Calculations on on Ru(101̄1), the step Ru(CH₃C(CH)C(CH₂)CH₃)(a) → Ru(a) + CH₃C(CH)C(CH₂)CH₃(a) with harmonic transition-state theory on RPBE//rev-vdW-DF2 yield a log10 of the forward rate constant in s⁻¹ at 200 °C of 6.9, a log10 of the forward rate constant in s⁻¹ at 300 °C of 7.9, a log10 of the forward rate constant in s⁻¹ at 400 °C of 8.5 and a log10 of the backward rate constant in site⁻¹ s⁻¹ at 300 °C and unit coverages of 6.9.
Calculations on BN* → B* + N* on Mo(110) with harmonic transition-state theory on rev-vdW-DF2 (remark: this method missed its lab check on barriers) yield a log10 of the forward rate constant in s⁻¹ at 200 °C of -0.9, a log10 of the forward rate constant in s⁻¹ at 300 °C of 1.6, a log10 of the forward rate constant in s⁻¹ at 400 °C of 3.3 and a log10 of the backward rate constant in site⁻¹ s⁻¹ at 300 °C and unit coverages of 5.3.
With harmonic transition-state theory on r2SCAN+rVV10//rev-vdW-DF2, we obtain for *SiHN(CH₃)₂ → *N(CH₃)₂ + *SiH on the Si-terminated (111) facet of CoSi₂ (remark: the same calculation in rev-vdW-DF2 missed its lab check on barriers) a log10 of the forward rate constant in s⁻¹ at 200 °C of 8.6, a log10 of the forward rate constant in s⁻¹ at 300 °C of 9.4, a log10 of the forward rate constant in s⁻¹ at 400 °C of 10.0 and a log10 of the backward rate constant in site⁻¹ s⁻¹ at 300 °C and unit coverages of 7.6.
With harmonic transition-state theory on rev-vdW-DF2, we obtain for the reaction Rh(C2H4)2(Cp)* → Rh(cyclo[CCHCHCHCH])(C2H4)2* + H* on Rh(211) precovered with 15.7 H per nm² (in-plane cell area 1.78 nm²) (remark: this method missed its lab check on clean surfaces' barriers; may be too fast, as any rise to the separated fragments isn't counted) a log10 of the forward rate constant in s⁻¹ at 200 °C of 9.7, a log10 of the forward rate constant in s⁻¹ at 300 °C of 10.3 and a log10 of the forward rate constant in s⁻¹ at 400 °C of 10.7.
With harmonic transition-state theory on optB88-vdW//rev-vdW-DF2, we obtain for *CH₃CH₂CH₂ → *CH₃CHCH₂ + *H on the Ni/Si-terminated NiSi(111) facet (remark: the same calculation in rev-vdW-DF2 missed its lab check on barriers; the barrier may be too low, as DFT didn't follow the whole path) a log10 of the forward rate constant in s⁻¹ at 200 °C of -1.0, a log10 of the forward rate constant in s⁻¹ at 300 °C of 1.4, a log10 of the forward rate constant in s⁻¹ at 400 °C of 3.1 and a log10 of the backward rate constant in site⁻¹ s⁻¹ at 300 °C and unit coverages of 0.0.
With harmonic transition-state theory on RPBE//rev-vdW-DF2, we obtain for the conversion of adsorbed Cp to adsorbed CHCHCHCHCH on Ir(111) a log10 of the forward rate constant in s⁻¹ at 200 °C of 0.9, a log10 of the forward rate constant in s⁻¹ at 300 °C of 3.0, a log10 of the forward rate constant in s⁻¹ at 400 °C of 4.5 and a log10(k_−1/s⁻¹), reverse step, T = 300 °C of 4.3.
With harmonic transition-state theory on optB88-vdW//rev-vdW-DF2, we obtain for the reaction star-C4* → CCC* + C* on Si-terminated PtSi(011) (axes b < a < c) (star-C4: three bare carbon atoms around a fourth) (remark: the same calculation in rev-vdW-DF2 missed its lab check on barriers; the surface itself rearranges) a log10 of the forward rate constant in s⁻¹ at 200 °C of 7.1, a log10 of the forward rate constant in s⁻¹ at 300 °C of 8.3, a log10 of the forward rate constant in s⁻¹ at 400 °C of 9.0 and a log10 of the backward rate constant in site⁻¹ s⁻¹ at 300 °C and unit coverages of 1.8.